Task: estimate the CHGNet 0.3.0 (machine-learned potential) result for the (110) surface of RuFe (space group Pm-3m) (4.2 Å film).
Answer: γ_surf 1.26 J/m2

Q: What does DFT (PBEsol) give for the (10-10) surface of TiMoN2 (space group P-3m1) (7.4 Å film)?
A: The γ_surf is 2.30 J/m2.

Q: What does r2SCAN meta-GGA give for AlAs3Ga2In3P3(10-10) surface (space group P31m, no. 157) (t_film = 12.3 Å) (remark: doubtful: it includes the strain energy of another functional's geometry)?
A: The γ_surf is 0.49 J/m2.

Q: What does PET-OMat-S (machine-learned potential) give for GeNiPtSi(0 1 0) surface (space group P2_1/m, no. 11) (t_film = 7.1 Å)?
A: The γ_surf is 1.31 J/m2.

Task: estimate the EAM (force field) result for Al2CoNi(1 1 0) surface (space group P4/mmm, no. 123) (t_film = 8.0 Å).
Answer: γ_surf 2.43 J/m2

Task: estimate the DFT (PBEsol) result for B2 FeV(1 1 0) surface (t_film = 16.1 Å).
Answer: γ_surf 2.63 J/m2

Q: What does DFT (PBE) give for C4Nb3Zr(11-20) surface (space group R-3m, no. 166) (t_film = 4.8 Å) (remark: doubtful: it includes the strain energy of another functional's geometry)?
A: The γ_surf is 3.18 J/m2.

Task: estimate the DFT (PBE) result for ordered W0.5Mo0.5GeSi(1 1 0) surface (space group P4mm, no. 99) (t_film = 4.6 Å).
Answer: γ_surf 1.80 J/m2

Q: What does DFT (PBE) give for HfNTi(0 1 0) surface (space group Cmmm, no. 65) (t_film = 15.0 Å) (remark: doubtful: it includes the strain energy of another functional's geometry)?
A: The γ_surf is 2.59 J/m2.

Q: What does DFT-LDA give for the (11-20) surface of CoNiSi4 (space group R-3m) (7.5 Å film) (remark: doubtful: it includes the strain energy of another functional's geometry)?
A: The γ_surf is 1.89 J/m2.

Q: What does DFT (PBEsol) give for the (11-20) surface of GaAlAs2 (space group P3m1) (4.0 Å film)?
A: The γ_surf is 0.59 J/m2.

Task: estimate the DFT-LDA result for ordered PtGe0.5Si0.5(1 0 0) surface (space group Pmn2_1, no. 31) (t_film = 7.3 Å) (remark: doubtful: it includes the strain energy of another functional's geometry).
Answer: γ_surf 1.61 J/m2

Task: estimate the PET-OMat-S (machine-learned potential) result for monoclinic As2Co(0 0 1) surface (t_film = 5.3 Å).
Answer: γ_surf 0.75 J/m2

Task: estimate the MACE-MPA-0+D3(BJ) (machine-learned potential) result for ordered Sc0.5In0.5N(0 0 1) surface (space group I4_1/amd, no. 141) (t_film = 9.1 Å).
Answer: γ_surf 1.50 J/m2

Task: estimate the PET-OMat-S (machine-learned potential) result for L10 FeNi(1 1 0) surface (space group P4/mmm, no. 123) (t_film = 5.2 Å).
Answer: γ_surf 2.49 J/m2

Q: What does DFT (PBE) give for C2SiTa(11-20) surface (space group R3m, no. 160) (t_film = 9.6 Å)?
A: The γ_surf is 1.79 J/m2.